Calculated properties

Ba3Sr2CaPd3Ag3 [C2] by vdW-DF → DOS near EF (about ±0.4 eV) 0.498 states/eV per atom, formation energy referenced to the Amm2 phases of BaSrPdAg and BaCaPdAg 0.974 meV/atom
cubic Laves phase NbCo2, tungsten substitutional on niobium (W_Nb), 1 out of 8 by GGA-PBEsol → DOS near EF (about ±0.4 eV) 1.540 states/eV per atom
La2Rh3Ge [R-3m] by HSE06 hybrid DFT → DOS near EF (about ±0.4 eV) 0.392 states/eV per atom
SrZn4Si3 [P4/mmm], zirconium substitutional on strontium (Zr_Sr), 1 out of 4 by GGA-PBEsol → DOS near EF (about ±0.4 eV) 0.288 states/eV per atom